{"formula": "amorphous SiO2 surface with an OH density of 4.1 nm⁻²", "case": "(diisopropylamino)silane adsorbed, 1.45 nm² of surface per supercell", "xc": "r2SCAN+rVV10", "remark": "one patch of a glass that a learned potential made; the reference surface relaxed to a lower form; the slab has a lower form", "shortest distance from the molecule's N to the surface's H [Å]": 1.60, "net Bader charge of the adsorbed molecule [e]": 0.12}
{"formula": "reaction Mo(Cp)* → Mo(cyclo[CCHCHCHCH])* + H* on Mo(110)", "xc": "harmonic transition-state theory on r2SCAN+rVV10//rev-vdW-DF2", "remark": "the same calculation in rev-vdW-DF2 missed its lab check on barriers; the barrier may be too low, as DFT didn't follow the whole path", "log10 of the forward rate constant in s⁻¹ (200 °C)": 6.5, "log10 of the forward rate constant in s⁻¹ (300 °C)": 7.7, "log10 of the forward rate constant in s⁻¹ (400 °C)": 8.6, "log10 of the backward rate constant in s⁻¹ (300 °C, per site at unit coverages)": 3.7}